Calculated properties

1. MgO, aluminum–boron complex (AlMg–BMg), charge +1, Cs symmetry, atom: the defect's B, with 3 O and 3 Mg as neighbours: r2SCAN largest eigenvalue of the on-site force-constant matrix (all other atoms held fixed) 19.1 eV/Å², on-site IFC (intermediate axis, other atoms fixed) 17.0 eV/Å², smallest eigenvalue of the on-site force-constant matrix with all other atoms held fixed 16.8 eV/Å²
2. rutile SnO2, nitrogen–hydrogen complex (N_{O}–H_{i}), charge 0, Cs symmetry, atom: the defect's H, with 1 N as neighbours: r2SCAN largest eigenvalue of the on-site force-constant matrix (all other atoms held fixed) 39.5 eV/Å², on-site IFC (intermediate axis, other atoms fixed) 5.35 eV/Å², smallest eigenvalue of the on-site force-constant matrix with all other atoms held fixed 3.16 eV/Å², harmonic zero-point energy difference (H minus D) 95 meV
3. 4H-SiC (space group P63mc), Cl on C's site next to interstitial O, 4H polytype, charge +1, Cs symmetry, atom: the defect's O, with 2 Si as neighbours: r2SCAN (remark: the structure may be metastable in r2SCAN; may depend on the cell's size and k-points) largest eigenvalue of the on-site force-constant matrix (all other atoms held fixed) 54.4 eV/Å², on-site IFC (intermediate axis, other atoms fixed) 13.9 eV/Å², smallest eigenvalue of the on-site force-constant matrix with all other atoms held fixed 5.75 eV/Å²
4. cubic diamond (C), germanium–carbon complex (Ge_{C}–C_{i}), charge -2, Cs symmetry, atom: the defect's C, with 3 C as neighbours: r2SCAN (remark: the defect has a further local mode, which wasn't calculated) largest eigenvalue of the on-site force-constant matrix (all other atoms held fixed) 102.8 eV/Å², on-site IFC (intermediate axis, other atoms fixed) 79.7 eV/Å², smallest eigenvalue of the on-site force-constant matrix with all other atoms held fixed 7.77 eV/Å²